interstitial N at the metastable form of the coincidence interface of RuAl(110) with O-terminated α-quartz SiO2(0001), most stable site, solute coverage 1 atom per 1.26 nm², 10:6 coincidence cell, 0° rotation, SiO$_2$ strained 1.1% and -1% by r²SCAN (remark: an idealized interface, with no sites tried inside the SiO2; the partner has distorted; the clean interface may be only metastable; may not be fully relaxed; the host has moments that may be an artifact; the interface was relaxed in a higher electronic state) → shortest N–Al interatomic distance involving the solute 1.85 Å, shortest N–Ru interatomic distance involving the solute 1.90 Å, net Bader charge of the N solute -1.35 e, Voronoi cell volume of the N solute 12.2 Å3